DFT results

Crystal	Case	Method	Remark	Result
gas-phase reaction Ru(C2H5)Cp(CO)2 + Si(O)(OSiH3)2 → Ru(OSi(OSiH3)2(CH2CH3))Cp(CO)2	second reactant: a molecular model of a silanone, which is an Si=O; surface modeled: silica	ωB97X-D3(BJ)	-	bond length r(Ru–C) (reactant 1, reacting bond) 2.13 angstrom; Ru-C Mayer BO (reacting bond, reactant 1) 0.91; net charge on the Ru atom in reactant 1 by Hirshfeld partitioning 0.33 e
freestanding (010)-oriented antipolar Pbca Hf0.5Zr0.5O2 thin film with a thickness of 6 cation layers	hkl relative to a 10.0 Å × 5.2 Å × 5.1 Å cell, alternating Hf and Zr cation planes, each surface covered with 2 HF per 51 Å² cell	r2SCAN+rVV10	not checked against measurements; sensitive to the arrangement of H; the k-mesh can miss a band edge	surface ionization potential on the side where the vacuum level lies higher 7.63 eV; surface ionization potential on the side where the vacuum level lies lower 7.55 eV; electron affinity of the surface with the higher vacuum level 3.33 eV; electron affinity (EA) on the lower-vacuum-level side 3.26 eV; calculated Eg (counting any surface states) 4.3 eV
O adsorbed on clean Au(111), coverage 1.1 nm⁻²	lateral cell area of 0.87 nm²	r2SCAN+rVV10	from a provisional projection	⟨ICOHP⟩ of intact Au–Au back bonds, before modification, surface Au sites taking up 1 added O -0.68 eV; final-state average ICOHP of the unbroken back bonds to Au of surface Au atoms having 1 added O neighbors -0.58 eV
monoclinic hafnium oxide	tellurium-on-oxygen substitution (TeO), charge +1, spin 1/2, on the O site with 3 Hf at a mean 2.08 Å, about C1 symmetry, nucleus: Hf with 6 O at 2.02 to 2.29 Å and 1 Te at 2.68 Å, 2.68 Å from the atom with the most spin	PBEsol on HSE06 geometries	this charge is never the stable one	site spin magnetisation (Voronoi-cell integration) 0.098 electrons
a 5-atom Nb cluster on bare TiC(100)	lowest form found, unreacted with the surface	RPBE	the same calculation in r2SCAN+rVV10 missed its lab check; rests on an intact structure that is metastable against reacting with the surface	energy to split into supported clusters of 3 and 2 atoms 1.43 eV
bare Mo(110)	surface Mo atom (bonded to 10 Mo, and to Ni and C of the adsorbate; 0.1 Å above the adsorbate-free surface's top heavy atom) beside reacted NiCp2 (split into C10H9Ni (on Mo) and H (on Mo)), coverage 0.89 per nm²	r2SCAN+rVV10	other products may be lower	shortest Mo-Mo bond distance 2.63 angstrom; largest bond length d(Mo–Mo) 3.43 angstrom; bond length between surface Mo and adsorbate Ni 2.43 angstrom; bond length between surface Mo and adsorbate C 2.63 angstrom
bilayer of H-WSeTe (Te-W-Se from the bottom) on H-WSeTe (Se-W-Te from the bottom) midway between AbA BaB and AbA CbC stacking	sites labeled bottom to top, uppercase for anions and lowercase for cations	LDA	not checked against measurements	total energy minus that of the AbA BaB stacking sequence 53.97 meV per unit cell; van der Waals gap (distance between facing atomic planes) 3.667 angstrom
one gallium atom adsorbed on a 1T-phase PtS2 monolayer	-	r2SCAN+rVV10	this method missed its lab check on barriers; may depend on the cell and k-mesh	surface migration energy by the hopping mechanism, easiest direction 0.124 eV